First-principles data

According to LDA+U, SrCrF₄ in No. 140 (AFM stacking of FM (101) layers) has a largest spin moment on one atom of 3.567 μB. At the rVV10 level, VPd₆In in No. 123 (at a pressure of 2.5 GPa) shows a net magnetic moment of 0.06 μB/atom. At the SevenNet-l3i5 (machine-learned potential) level, NiSi₂ in No. 225 ((001) plane strained biaxially by +1.5%, remaining dimensions unchanged) shows a lowest optical phonon at the zone centre (negative if imaginary) of 234.1 cm⁻¹. At the r2SCAN+D3(BJ) level, C₃H₅N₉ in No. 2 ((001) plane strained biaxially by +3%, remaining dimensions unchanged) (remark: doubtful) shows a hole mass (harmonic mean over directions) of 5.769 m_e. At the MACE-MPA-0 (machine-learned potential) level, Sr2HfSbO6 in P21/c (remark: without LO-TO splitting) shows a highest zone-center phonon frequency of 667 cm-1. According to r²SCAN, ordered Sr₀.₅Ca₀.₅F₂ in No. 63 has a calculated band gap of 6.14 eV. At the HSE level, La4RuAu3 in Pmm2 shows a calculated band gap of 0.00 eV. According to PBEsol+DMFT, TiTaCo₄Ir₂ in No. 25 has a calculated band gap of 0.00 eV. At the HSE level, Y2TaNbO8 in P2 shows a calculated band gap of 5.16 eV. At the r²SCAN level, Pb3SnTe4 in C2/m (+0.5% biaxial strain in the (001) plane) shows an energy relative to the unstrained cell of 0.441 meV/atom and a mean in-plane stress, positive in tension of 0.422 GPa. At the r²SCAN level, Sr₃SnS in No. 221 shows a shear modulus (Hill average) of 25.41 GPa, a Young's modulus (Hill average) of 61.40 GPa, an elastic constant C11 of 91.49 GPa, an elastic constant C12 of 6.88 GPa and an elastic constant C44 of 17.83 GPa. According to r²SCAN, HfTa₃O₆ in No. 148 has a calculated smallest direct gap of 1.563 eV. At the optB88-vdW level, ScTi₄Tl₅ in No. 123 shows a density of states within about 0.2 eV of the Fermi level of 0.917 states/eV per atom and a largest spin moment on one atom of 0.002 μB. At the HSE level, Hf8Pd4As3P in Cm shows a density of states within about 0.4 eV of the Fermi level of 0.402 states/eV per atom. At the evGW0@r2SCAN level, NaGaCl₃Br in No. 8 (uniaxial strain ε = -2.4% along [010]) shows a calculated smallest direct gap of 7.382 eV. At the SevenNet-l3i5 (machine-learned potential) level, Rb₂CdGe in No. 63 shows a lowest optical phonon at the zone centre (negative if imaginary) of 28.36 cm⁻¹. At the SevenNet-l3i5 (machine-learned potential) level, BaCaSn₂O₆ in No. 155 shows a formation energy of -2.16 eV/atom. According to SevenNet-l3i5 (machine-learned potential), Y₂ScAlO₆ in No. 148 (+1.6% axial strain along [0001] at fixed cross-section) (remark: without LO-TO splitting) has a highest zone-center phonon frequency of 674 cm-1. At the PBEsol+DMFT level, Fe₃Co₄ in No. 139 shows a calculated band gap of 0.00 eV. According to GGA-PBEsol, Sr₂ReCdO₆ in No. 225 has a Poisson's ratio (Hill average) of 0.406, a longitudinal speed of sound in a polycrystal of 5.046 km/s, a transverse speed of sound in a polycrystal of 2.012 km/s and an elastic Debye temperature of 283.9 K. According to BEEF-vdW, alpha-oxygen (O) (relaxed from C2/c) has a volume of 18.3 Å³/atom. At the HSE level, Li₂Ga₂Se₃Te in No. 5 shows a calculated band gap of 2.94 eV. At the SevenNet-l3i5 (machine-learned potential) level, Sc3RuRh2Ga3 in P-62m shows a volume of 16.6 Å³/atom. According to HSE, Zn₂SiSe₄ in No. 122 has a calculated smallest direct gap of 2.440 eV. According to PET-MAD-S 1.6 (machine-learned potential), Au₄SrAs₂ in No. 166 has a formation energy of -0.34 eV/atom. According to vdW-DF2, ZrNi2Cd3 in P6/mmm (on the lattice of ZrNi2Zn3) has a density of states within about 0.2 eV of the Fermi level of 0.701 states/eV per atom and a largest spin moment on one atom of 0.000 μB. At the LDA level, Zr₂FeIr₂CoGa₂ in No. 115 shows a formation energy of -0.61 eV/atom. At the r²SCAN level, KTaF₆ in No. 132 shows a bulk modulus of 22 GPa. At the mBEEF level, Li2MgTiS4 in I-4 (remark: doubtful: it includes the strain energy of another functional's geometry) shows a formation energy of -1.53 eV/atom. According to EAM (force field), Ti₆MoFe in No. 139 (uniaxial strain ε = +0.75% along [001]) has a volume of 16.5 Å³/atom. At the PBEsol+U level, MnGeF₆ in No. 2 shows a largest spin moment on one atom of 4.671 μB. According to GGA-PBEsol, Sr₄Hg₅La in No. 123 (remark: without LO-TO splitting) has a highest zone-center phonon frequency of 118 cm-1.